A surface Ru atom (bonded to H and 9 Ru; 1.2 Å below the adsorbate-free surface's top heavy atom) beside reacted HBr (split into Br (on Ru) and H (on Ru)) on (0001) face of ruthenium with 25% of its hcp hollows filled by oxygen in a 2×2 superstructure (θ = 0.99 nm⁻²) was studied in r2SCAN ΔSCF on r2SCAN+rVV10 geometries (remark: other products may be lower), where its Ru 3d5/2 BE (vs. EF, one-point calibration to experiment) equals 279.46 eV, its ΔBE(Ru 3d5/2) vs. the substrate peak equals -0.54 eV, its initial-state contribution to the substrate-referenced ruthenium 3d5/2 binding-energy shift equals -0.44 eV and its core-hole screening contribution to the Ru 3d5/2 BE shift relative to the substrate signal equals -0.10 eV.